Al3 Ru1 Ta2 [P63/mmc, #194], (10-10) face, 8.8 Å film; r2SCAN+SOC (remark: doubtful: it includes the strain energy of another functional's geometry); surface energy 1.97 J/m²
Co4 Nb1 Zr1 [F-43m, #216]; BLYP (remark: doubtful); magnetic moment 0.00 μB per atom
Cd2 Cu1 Ga1 S4 [Cm, #8]; HSE06 hybrid DFT; computed widest gap near the Fermi level 1.148 eV; computed gap between filled and empty levels 1.148 eV
Co5 Nb5 Pt1 Ru1 [Imm2, #44]; DFT (PBEsol); magnetic moment 0.05 μB per atom